Computed values

r2SCAN run on rhombohedral boron carbide, (02-21) surface plane finished: surface energy = 3.3 J/m²
r2SCAN run on Ba6Ni3ScHfOsO18 (space group #160) finished: shear modulus = 76 GPa, Young's modulus = 194 GPa
r2SCAN+rVV10 run on Sb2SiS6 (space group P2/c) finished: density = 3.33 g/cm³, energy above competing phases = 74 meV/atom, cohesive energy = 3.56 eV/atom
r2SCAN+rVV10 run on ZnSn2Sb2 (space group C2/m) finished: formation energy = 0.0 eV per atom
r2SCAN+U run on NiMnSc2O6 (space group #146) finished: calculated least direct gap = 2.78 eV
r2SCAN run on Sr4ZnO5 (space group #26), no spin finished: volume = 16 Å³ per atom
r2SCAN run on MgB50C2 (space group #16) finished: volume = 7 Å³ per atom
r2SCAN run on CuGe3 (space group #65) finished: density = 5.93 g/cm³, energy above competing phases = 70 meV/atom, cohesive energy = 3.81 eV/atom, states at Fermi level = 0.08 per eV per atom
r2SCAN run on Cr2Ga3Si (space group #99) finished: density = 6.41 g/cm³, energy above competing phases = 76 meV/atom, cohesive energy = 3.44 eV/atom, states at Fermi level = 0.30 per eV per atom
r2SCAN run on Ga2SiO5 (space group #62), no spin finished: volume = 11 Å³ per atom
HSE06 run on Cs3Cu2Br9 (space group #167) finished: calculated band gap = 1.2 eV
r2SCAN run on BaHgGe2O6 (space group P21) finished: calculated band gap = 2.3 eV